Simulation summary

optB88-vdW//r²SCAN+rVV10 run on amorphous Si3N4 with surface densities of 4.3 NH2 and 4.3 NH per nm², reaction N-H* + MoCl5 → N-MoCl4* + HCl at a full inhibitor layer of butylamine (bound by BuNH2 → C4H11N*; 1.7 per nm²), lateral cell area: 1.16 nm² (remark: not checked against measurements; its edge-sharing tetrahedra may be unusually reactive; one patch of a glass that a learned potential made; the slab has a lower form) finished: energy of the adsorbed products relative to the separated reactants = -1.96 eV
optB88-vdW//rev-vdW-DF2 run on the reaction TaCl* + H* → Ta* + HCl* on Si-terminated TaSi2(10-12) (remark: this method puts whole depositions too far uphill) finished: reaction energy E_rxn, non-interacting separate adsorbates = 2.70 eV
rev-vdW-DF2 run on reaction H2* + Br* → HBr* + H* on Si-terminated hexagonal MoSi2(10-11) (remark: not checked against measurements; the surface itself rearranges) finished: reaction energy E_rxn, non-interacting separate adsorbates = 0.78 eV
rev-vdW-DF2 run on *IrH(CO) → *Ir(CO) + *H over Ir(111) (remark: this method puts whole depositions too far uphill) finished: reaction energy E_rxn, non-interacting separate adsorbates = 0.14 eV
optB88-vdW//rev-vdW-DF2 run on *CHC → *C2 + *H over Cu(111) (remark: not checked against measurements) finished: reaction energy E_rxn, non-interacting separate adsorbates = 0.57 eV
rev-vdW-DF2 run on *CHCCHCCH → *CHCCHCC + *H over Ru(0001) (remark: not checked against measurements) finished: reaction energy E_rxn, non-interacting separate adsorbates = 0.07 eV
r²SCAN+rVV10//rev-vdW-DF2 run on surface reaction Ti(cyclo[CCHCHCHCHCH])(C6H6)(ads) → Ti(C6H6)(ads) + cyclo[CCHCHCHCHCH](ads) on TiN(100) with N/Ti termination (remark: this method puts whole depositions too far uphill) finished: reaction energy E_rxn, non-interacting separate adsorbates = 1.30 eV
RPBE//rev-vdW-DF2 run on the reaction Ti(CH3)I3* → TiI3* + CH3* on Al-terminated Al3Ti(110) (remark: this method puts whole depositions too far uphill) finished: reaction energy E_rxn, non-interacting separate adsorbates = -0.11 eV
r²SCAN+rVV10 run on Re(0001) with 8.6 F/nm² on the terrace, etch step *ReF3 + *F → ReF4(g) (the Re is an adatom, and takes F from the terrace), lateral cell area of 1.05 nm² (remark: not checked against measurements) finished: surface reaction energy before product desorption = -0.17 eV
optB88-vdW//r²SCAN+rVV10 run on amorphous Al2O3 surface bearing 7.2 OH groups per nm², reaction MoCl5 → MoCl4* + Cl* at a full inhibitor layer of butylphosphonic acid (bound by BuPO3H2 + OH* → PC4H10O3* + H2O; 5.4 per nm²), less one molecule per cell,, lateral cell area: 1.11 nm² (remark: not checked against measurements; a surface atom is drawn up, over an unknown barrier; one patch of a glass that a learned potential made; the reference layer relaxed to a lower form; the slab has a lower form) finished: energy of the adsorbed products relative to the separated reactants = -1.11 eV
r²SCAN+rVV10//rev-vdW-DF2 run on reaction AlBrI(a) → AlI(a) + Br(a) on Al-terminated γ-TiAl(110) (remark: this method puts whole depositions too far uphill; the slab's lower magnetic state isn't used) finished: reaction energy E_rxn, non-interacting separate adsorbates = 0.25 eV
rev-vdW-DF2 run on the reaction N(CH3)2* + HCOOH* → HN(CH3)2* + HCOO* on Mo(111) (remark: not checked against measurements) finished: reaction energy E_rxn, non-interacting separate adsorbates = -0.45 eV